Simulation summary

Within DFT-r2SCAN, an Au2 Pd1(0001) slab [P-3m1, #164] (slab: large) is found to have an energy of oxygen adsorption with the regularized-restored SCAN (r²SCAN) functional of 2.69 eV, a ΔE_OOH* (r2SCAN) of 4.61 eV and an E_ads(O) − E_ads(OOH) (r²SCAN) of -1.93 eV.